According to MS2, Ba₂TlPCl₂ (#187) (+3% equibiaxial strain in (0001)) has an elastic strain energy of 10.36 meV per atom and an average in-plane stress (tensile positive) of 1.663 GPa. At the GGA-PBEsol level, Bi₂O₂Se (#139) (uniaxially strained by +1.5% along [100], zero transverse strain) shows an elastic strain energy of 2.046 meV per atom and a uniaxial stress (tension positive) of 2.379 GPa. According to PET-MAD-S 1.6 (machine-learned potential), Pb3Si3N8 (P-6) (+1.6% biaxial strain in the (0001) plane, other dimensions held) has an elastic strain energy of 4.569 meV per atom and an average in-plane stress (tensile positive) of 3.276 GPa. According to GGA-PBEsol, CsTcF₆ (#166) (-1.5% equibiaxial strain in (0001)) has an elastic strain energy of 0.945 meV per atom and an average in-plane stress (tensile positive) of -0.367 GPa. At the GFN1-xTB (tight binding) level, In₄Ga₂AlP₇ (#160) (uniaxially strained by +1% along [11̄00], zero transverse strain) shows an elastic strain energy of 0.817 meV per atom and a uniaxial stress (tension positive) of 1.087 GPa. At the PET-OMAD-S (machine-learned potential) level, Pb₅SnSe₆ (#164) (+1% [0001] uniaxial strain) shows an elastic strain energy of 0.275 meV per atom and a uniaxial stress (tension positive) of 0.304 GPa. According to GGA-PBEsol, In₄Al₃P₅As₂ (#160) (+1% [112̄0] uniaxial strain) has an elastic strain energy of 0.689 meV per atom and a uniaxial stress (tension positive) of 0.932 GPa. According to SevenNet-0 (machine-learned potential), BaAg₂SnSe₃Te (#1) (-3% equibiaxial strain in (001)) has an elastic strain energy of 5.541 meV per atom and an average in-plane stress (tensile positive) of -1.010 GPa. At the rigid-ion Morse (force field) level, SrCu2O2 (I41/amd) (+1% biaxial strain in the (001) plane) (remark: doubtful: it relaxed to a cell whose proportions differ from the given one's by over 8%) shows an elastic strain energy of 0.778 meV per atom and an average in-plane stress (tensile positive) of 0.891 GPa. At the GGA-PBEsol level, CsGeTaS5 (P-1) (+3.6% biaxial strain in the (001) plane, other dimensions held) shows an elastic strain energy of 8.364 meV per atom and an average in-plane stress (tensile positive) of 1.489 GPa. At the PET-OMat-S (machine-learned potential) level, V3NbAl2N2 (P3m1) (+1.5% biaxial strain in the (11-20) plane) shows an elastic strain energy of 5.427 meV per atom and an average in-plane stress (tensile positive) of 4.611 GPa. According to mBEEF, Al2PAs (R3m) (-2.4% biaxial strain in the (10-10) plane) has an elastic strain energy of 14.25 meV per atom and an average in-plane stress (tensile positive) of -4.448 GPa. At the PET-MAD-S 1.6 (machine-learned potential) level, Sc₄N₂Te₃ (#62) (+3% [100] uniaxial strain) shows an elastic strain energy of 5.452 meV per atom and a uniaxial stress (tension positive) of 2.510 GPa. According to r2SCAN meta-GGA, Ir₃Si (#140) (-1% equibiaxial strain in (110)) has an elastic strain energy of 5.223 meV per atom and an average in-plane stress (tensile positive) of -6.102 GPa. At the MACE-MPA-0 (machine-learned potential) level, TaNi4Al5 (P4/mmm) (+1.5% biaxial strain in the (001) plane, other dimensions held) shows an elastic strain energy of 6.481 meV per atom and an average in-plane stress (tensile positive) of 5.192 GPa. According to r2SCAN meta-GGA, LuBiO4 (P21/c) (+1% uniaxial strain along [001]) has an elastic strain energy of 0.772 meV per atom and a uniaxial stress (tension positive) of 1.873 GPa. According to EAM (force field), L12 Pt3Ag (Pm-3m) (+0.5% uniaxial strain along [110]) has an elastic strain energy of 0.219 meV per atom and a uniaxial stress (tension positive) of 0.922 GPa. According to PET-OMAD-S (machine-learned potential), Ru₃Pt₂Ag (#8) (-1% equibiaxial strain in (001)) has an elastic strain energy of 4.358 meV per atom and an average in-plane stress (tensile positive) of -5.000 GPa. At the PET-OMat-S (machine-learned potential) level, In3Ga2P2As3 (Imm2) (-1.2% biaxial strain in the (010) plane) shows an elastic strain energy of 2.877 meV per atom and an average in-plane stress (tensile positive) of -1.467 GPa. According to r2SCAN meta-GGA, La₃YIn₄ (#123) (+4.5% [100] uniaxial strain) (remark: doubtful: the k-mesh, or the interpolation on it, may be too coarse) has an elastic strain energy of 3.480 meV per atom and a uniaxial stress (tension positive) of 0.466 GPa. According to GGA-PBEsol, In (I4/mmm) (+3% uniaxial strain along [001], other dimensions held) (remark: doubtful: the k-mesh, or the interpolation on it, may be too coarse) has an elastic strain energy of 4.094 meV per atom and a uniaxial stress (tension positive) of 1.609 GPa. At the r2SCAN meta-GGA level, WNi5Al4 (P4/mmm) (-1.5% biaxial strain in the (001) plane) (remark: doubtful) shows an elastic strain energy of 3.843 meV per atom. According to Stillinger-Weber (force field), CdZn4Se4Te (R3m) (+1% biaxial strain in the (0001) plane) has an elastic strain energy of 2.172 meV per atom and an average in-plane stress (tensile positive) of 1.387 GPa. According to DFT-LDA, 4H-Ge (#194) (uniaxially strained by +3% along [0001], zero transverse strain) has an elastic strain energy of 9.319 meV per atom and a uniaxial stress (tension positive) of 4.312 GPa. At the r2SCAN meta-GGA level, PtLi₇ (#225) (+2% equibiaxial strain in (001)) shows an elastic strain energy of 0.793 meV per atom and an average in-plane stress (tensile positive) of 0.304 GPa. At the MACE-MPA-0+D3(BJ) (machine-learned potential) level, PrSCl (P4/nmm) (+1.2% shear strain between [110] and [001]) shows an elastic strain energy of 0.336 meV per atom and a σ_shear of 0.402 GPa. At the GGA-PBEsol level, Pb₄Mg₂Se₅Te (#164) (-1.2% equibiaxial strain in (112̄0)) shows an elastic strain energy of 2.389 meV per atom and an average in-plane stress (tensile positive) of -1.217 GPa. At the GGA-PBEsol level, A15 Mo3Si (Pm-3n) (+3% biaxial strain in the (001) plane, other dimensions held) shows an elastic strain energy of 47.18 meV per atom and an average in-plane stress (tensile positive) of 16.50 GPa. At the GGA-PBEsol level, Sb₄Te₄Se₃S (#1) (-2% [010] uniaxial strain) shows an elastic strain energy of 1.274 meV per atom and a uniaxial stress (tension positive) of -0.691 GPa. At the MACE-MPA-0 (machine-learned potential) level, zircon-type HfSiO₄ (-0.5% [001] uniaxial strain) shows an elastic strain energy of 0.354 meV per atom and a uniaxial stress (tension positive) of -2.063 GPa. According to PET-OMat-S+D3(BJ) (machine-learned potential), CaS2C2O6F6 (R-3) (+2.4% biaxial strain in the (0001) plane, other dimensions held) has an elastic strain energy of 0.732 meV per atom and an average in-plane stress (tensile positive) of 0.283 GPa. According to GGA-PBEsol, Pb5CdSeTe5 (P3m1) (-2.4% biaxial strain in the (0001) plane) has an elastic strain energy of 7.482 meV per atom and an average in-plane stress (tensile positive) of -1.603 GPa.